According to SevenNet-l3i5 (machine-learned potential), tetragonal Pt5ZnSe in P4/mmm (remark: without LO-TO splitting) has an ω_max(Γ) of 186 cm^-1.
According to HSE06, rhombohedral BeHgZn2S4 in R3m (remark: without LO-TO splitting) has an ω_max(Γ) of 612 cm^-1.
According to GGA-PBEsol, cubic In4Sb3Bi in P-43m (ε_biax = +4.5% in the (001) plane) (remark: without LO-TO splitting) has an ω_max(Γ) of 158 cm^-1.
According to HSE06, C40 TaSi2 in P6222 (at 10 GPa) (remark: without LO-TO splitting) has an ω_max(Γ) of 443 cm^-1.
At the GGA-PBEsol level, Ca3GaN in Pm-3m (remark: without LO-TO splitting) shows an ω_max(Γ) of 300 cm^-1.
According to PET-OMat-S (machine-learned potential), MgAl2TiO6 in R-3 (remark: without LO-TO splitting) has an ω_max(Γ) of 663 cm^-1.
At the SevenNet-0 (machine-learned potential) level, Ta5Mo3 in Cmmm (remark: without LO-TO splitting) shows an ω_max(Γ) of 156 cm^-1.
At the GGA-PBEsol level, trigonal GaAlN2 in P3m1 (at a pressure of 9 GPa) (remark: without LO-TO splitting) shows an ω_max(Γ) of 738 cm^-1.